First-principles data

formula, symmetry, method, result, lab value
hexagonal Sb₂Te, "P3̄m1, #164", PBE, density 6.26 g/cm³; energy above competing phases 4 meV/atom; cohesive energy 2.67 eV/atom; states at Fermi level 0.057 per eV per atom, -
Ta₃Rh₂Si₃, "Cmcm, #63", PBE, density 11.47 g/cm³; energy above competing phases 57 meV/atom; cohesive energy 6.90 eV/atom; states at Fermi level 0.57 per eV per atom, -
GeI₂Br, "C2/m, #12", r2SCAN+D4, density 4.07 g/cm³; energy above competing phases 6 meV/atom, -
GdPt₄Tl, "F4̄3m, #216", r²SCAN, density 16.97 g/cm³; energy above competing phases -49 meV/atom; cohesive energy 5.58 eV/atom; states at Fermi level 0.51 per eV per atom, -
RbZnPS4, I-4, r2SCAN+rVV10, density 2.90 g/cm³; energy above competing phases 22 meV/atom; cohesive energy 3.47 eV/atom, -
LiFe₂MoO₆, "R3, #146", r²SCAN, density 5.08 g/cm³; energy above competing phases 89 meV/atom; cohesive energy 5.24 eV/atom, -
natroxalate (Na₂C₂O₄), -, r²SCAN, density 2.39 g/cm³; energy above competing phases 13 meV/atom; cohesive energy 5.24 eV/atom, -
BaSnS₂, "P2₁/c, #14", r2SCAN+rVV10, density 4.74 g/cm³; cohesive energy 4.45 eV/atom, "density = 4.6298 g/cm³ (monoclinic, from X-ray cell)"
NaC8, P2/m, r2SCAN+rVV10, density 2.03 g/cm³; cohesive energy 6.95 eV/atom; states at Fermi level 0.235 per eV per atom, -
Tb₂PdTl, "Fm3̄m, #225", PBE, density 10.48 g/cm³; energy above competing phases 100 meV/atom; states at Fermi level 0.88 per eV per atom, -
KCuThS₃, "Cmcm, #63", r2SCAN+rVV10, density 4.88 g/cm³; energy above competing phases -19 meV/atom; cohesive energy 5.12 eV/atom, -
CrZr6I12, R-3, r2SCAN+rVV10, density 5.46 g/cm³; energy above competing phases 1 meV/atom; cohesive energy 4.00 eV/atom, -
CsInTe₂, "C2/c, #15", PBE, density 4.39 g/cm³; cohesive energy 2.70 eV/atom, -
BiSnBr₂, "P2₁/m, #11", r2SCAN+rVV10, density 6.00 g/cm³; energy above competing phases 44 meV/atom; cohesive energy 2.82 eV/atom, -
Li2RhCdIn, R-3m, r2SCAN+rVV10, density 6.92 g/cm³; energy above competing phases 36 meV/atom; cohesive energy 2.93 eV/atom; states at Fermi level 0.29 per eV per atom, -
Na6PdI8, I4/mmm, r2SCAN+rVV10, density 4.19 g/cm³; energy above competing phases 40 meV/atom; cohesive energy 2.72 eV/atom, -